Simulation summary

OFR2 gives As substituting for Se in Sb2SeTe2 (Pnma) (1 in 8) (remark: doubtful: the moment doesn't fit the electron count, so bands are partly filled on this k-mesh) a theoretical highest occupied to lowest unoccupied eigenvalue gap of 0.000 eV.
mBJ gives ordered Si$_{0.5}$Ge$_{0.5}$O$_{2}$ (I-4, no. 82) an E$_{onset}$ (α = 10 μm⁻¹) of 8.682 eV, a R at 589 nm of 2.852 %, a real part of the complex refractive index at 589 nm of 1.406, an extinction coefficient κ (λ = 589 nm) of 0.000, a real part of the complex refractive index at 193 nm of 1.496 and an extinction coefficient κ (λ = 193 nm) of 0.000.
SevenNet-0 (machine-learned potential) gives a neutral O vacancy in Zr6NO (P-31c) (32-atom cell, from the pure elements) a formation enthalpy of 5.2 eV.
DFT (r2SCAN) predicts that an arsenic dopant on an aluminum site (As$_\text{Al}$) in titanium aluminium carbide 312 MAX phase (1-in-8 replacement) has an average DOS within approximately ±0.4 eV of the Fermi level of 0.295 states/eV per atom.
r2SCAN+rVV10 gives the hafnium germanate (0 1 0) surface (P2$_{1}$2$_{1}$2, no. 18) (10.0 Å slab) (remark: doubtful: it includes the strain energy of another functional's geometry) a surface energy σ of 1.6 J/m^2.
hybrid DFT (HSE06) gives the (111) surface of Mg2Sc6N (Fm-3m) (15.7 Å film) a theoretical band gap of 0.0 eV.
MACE-MPA-0 (machine-learned potential) gives a neutral vacancy on the magnesium sublattice (V$_\text{Mg}$) (site 1 of 3) in Mg$_{5}$Y$_{3}$ (Cmmm, no. 65) (32-atom host supercell, Y-rich regime) a formation enthalpy of 1.1 eV.
hybrid DFT (HSE06) gives an iodine dopant on a tellurium site (I$_\text{Te}$) (site 1 of 2) in LaYCu$_{2}$O$_{2}$Te$_{2}$ (P4mm, no. 99) (1-in-8 replacement) (remark: doubtful: it includes the strain energy of another functional's geometry) a substitution energy E$_{sub}$ of 1.3 eV.
optB88-vdW gives Co substituting for Ni in Hf2TiNi4Si4 (Immm) (1 in 12) (remark: doubtful: it includes the strain energy of another functional's geometry) a substitution energy E$_{sub}$ of 0.1 eV.
MACE-MPA-0 (machine-learned potential) predicts that Rh$_{2}$CoSe$_{6}$ (C2/m, no. 12) has an atomic volume of 19 Å3/atom.
r2SCAN+rVV10 gives Hf$_{2}$Ge (I4/mcm, no. 140) an average DOS within approximately ±0.4 eV of the Fermi level of 0.383 states/eV per atom.
DFT (r2SCAN) gives SrPtIn (P213) an E$_{f}$ of -0.8 eV per atom.
DFT (r2SCAN) gives Sn substituting for In in In2AlN2As (Imm2) (1 in 10) an average DOS within approximately ±0.4 eV of the Fermi level of 0.101 states/eV per atom.
PET-OMAD-S (machine-learned potential) predicts that a neutral Ca vacancy in SrCaZn2Si2 (P-3m1) (24-atom cell, from the pure elements) has a formation enthalpy of 3.4 eV.
hybrid DFT (HSE06) gives a hafnium dopant on a zirconium site (Hf$_\text{Zr}$) (next to 8 In, 1 Mg and 3 Zr) in MgZr$_{5}$In$_{6}$ (P-1, no. 2) (1-in-10 replacement) an average DOS within approximately ±0.4 eV of the Fermi level of 0.445 states/eV per atom.
DFT-PBEsol predicts that the (11-20) surface of Pd3Au2In2Sn (R3m) (8.8 Å film) (remark: doubtful: the cells may differ in a second way, such as a distortion that only some of them made, so their differences needn't come from the stated change) has a surface energy σ of 0.9 J/m^2.